When WMnBiO6 [Cc] (at T = 600 K) is calculated with r2SCAN+U, the force from third-order IFCs as % of that from second-order IFCs at classical thermal displacements is 22, the percentage share of four-phonon interactions in the scattering of heat-conducting phonons is 18 and the percentage of lattice thermal conductivity from wave-like tunnelling is 54.
When x-dicalcium silicate (at T = 300 K) is calculated with DFT-r2SCAN, the force from third-order IFCs as % of that from second-order IFCs at classical thermal displacements is 15, the percentage share of four-phonon interactions in the scattering of heat-conducting phonons is 23 and the percentage of lattice thermal conductivity from wave-like tunnelling is 53.
We ran r2SCAN+rVV10 on CrAsS3 [Pnma] (at T = 600 K) and found that its force from third-order IFCs as % of that from second-order IFCs at classical thermal displacements is 23, its percentage share of four-phonon interactions in the scattering of heat-conducting phonons is 11 and its percentage of lattice thermal conductivity from wave-like tunnelling is 7.
We ran DFT-r2SCAN on BaGeN2 [Cmce] (at T = 300 K) and found that its force from third-order IFCs as % of that from second-order IFCs at classical thermal displacements is 15, its percentage share of four-phonon interactions in the scattering of heat-conducting phonons is 10 and its percentage of lattice thermal conductivity from wave-like tunnelling is 8.
When Y6IrO12 [R-3] (at 300 K) is calculated with DFT-r2SCAN, the force from third-order IFCs as % of that from second-order IFCs at classical thermal displacements is 14, the percentage share of four-phonon interactions in the scattering of heat-conducting phonons is 7 and the percentage of lattice thermal conductivity from wave-like tunnelling is 8.
When Sr2Sb2O7 [Imma] (at 300 K) is calculated with DFT-r2SCAN, the force from third-order IFCs as % of that from second-order IFCs at classical thermal displacements is 14, the percentage share of four-phonon interactions in the scattering of heat-conducting phonons is 15 and the percentage of lattice thermal conductivity from wave-like tunnelling is 12.
When TiHf3O8 [P-1] (at T = 600 K) is calculated with DFT-r2SCAN, the force from third-order IFCs as % of that from second-order IFCs at classical thermal displacements is 17, the percentage share of four-phonon interactions in the scattering of heat-conducting phonons is 14 and the percentage of lattice thermal conductivity from wave-like tunnelling is 34.
When Sn2Cd2As3P [C2] (at T = 600 K) is calculated with r2SCAN+rVV10, the force from third-order IFCs as % of that from second-order IFCs at classical thermal displacements is 26, the percentage share of four-phonon interactions in the scattering of heat-conducting phonons is 29 and the percentage of lattice thermal conductivity from wave-like tunnelling is 3.
When scheelite-type yttrium arsenate (at T = 300 K) is calculated with DFT-r2SCAN, the force from third-order IFCs as % of that from second-order IFCs at classical thermal displacements is 14, the percentage share of four-phonon interactions in the scattering of heat-conducting phonons is 3 and the percentage of lattice thermal conductivity from wave-like tunnelling is 3.
We ran r2SCAN+rVV10 on Ga2ZnTeSe3 [P1] (at T = 600 K) and found that its force from third-order IFCs as % of that from second-order IFCs at classical thermal displacements is 26, its percentage share of four-phonon interactions in the scattering of heat-conducting phonons is 14 and its percentage of lattice thermal conductivity from wave-like tunnelling is 3.
When copper sulfate [C2/c] (at T = 600 K) is calculated with DFT-r2SCAN, the force from third-order IFCs as % of that from second-order IFCs at classical thermal displacements is 19, the percentage share of four-phonon interactions in the scattering of heat-conducting phonons is 34 and the percentage of lattice thermal conductivity from wave-like tunnelling is 21.
We ran DFT-r2SCAN on Cr2Ta [Fd-3m] (at T = 300 K) and found that its force from third-order IFCs as % of that from second-order IFCs at classical thermal displacements is 8, its percentage share of four-phonon interactions in the scattering of heat-conducting phonons is 2 and its percentage of lattice thermal conductivity from wave-like tunnelling is 1.